harmonic transition-state theory on r2SCAN+rVV10//rev-vdW-DF2 predicts that Al(CH₃)₃Cl* dissociation to Al(CH₃)₃* + Cl* at the (0001) surface of ruthenium (remark: the same calculation in rev-vdW-DF2 missed its lab check on barriers; a bond is so stretched that an adsorbate may be little more than its pieces; the barrier may be far too high, as the path may not begin at the reactant's lowest pose; further bonds break past the saddle) has a log10(kf/s⁻¹) at 200 °C of -3.9, a log10(kf/s⁻¹) at 300 °C of -0.7 and a log10(kf/s⁻¹) at 400 °C of 1.6.